First-principles data

When magnesium titanium gallium nitride (MgTi4GaN2) (space group No. 187) is calculated with DFT (r2SCAN), the volume per atom is 13.7 Å³/atom.